First-principles data

r²SCAN predicts that Ba2LaNbO6 (C2/m) (-1% [010] uniaxial strain) has a total energy per atom referenced to zero strain of 0.736 meV atom⁻¹ and a uniaxial stress σ (positive in tension) of -1.462 GPa.